Simulation summary

formula, system, theory, remark, log10 of the forward rate coefficient in s⁻¹ at 200 °C, log10 of the forward rate coefficient in s⁻¹ at 300 °C, log10 of the forward rate coefficient in s⁻¹ at 400 °C
reaction Ru(tmm)(CO)3* → Ru(CO)3* + tmm* on Ru(0001) precovered with 7.5 H per nm², "1.59 nm² cell, tmm: trimethylenemethane", harmonic transition-state theory on rev-vdW-DF2, "this method missed its lab check on clean surfaces' barriers; an adsorbed state may be short-lived; DFT didn't follow the whole path; may be too fast, as any rise to the separated fragments isn't counted", 8.4, 9.1, 9.6
HF(ads) → F(ads) + H(ads) on Mo(110) with 7.1 F atoms per nm² preadsorbed, cell cross-section 1.12 nm^2, harmonic transition-state theory on optB88-vdW//rev-vdW-DF2, "the same calculation in rev-vdW-DF2 missed its lab check on clean surfaces' barriers; the layer rearranges into a higher form than its reference, and a lower one may exist; an adsorbed state may be short-lived", 8.9, 9.7, 10.3